compound	symmetry	theory	calculated direct band gap [eV]	measured
Zr<sub>2</sub>TiGeO<sub>8</sub>	Cm, no. 8	PBE0	5.916	-
HfWO5	I4mm	HSE06@PBE	3.262	-
lutetium tantalate	P2<sub>1</sub>, no. 4	AM05	3.380	-
zincblende magnesium selenide	-	GGA-PBE	2.542	band gap = 4.05 eV (zinc blende, 300 K)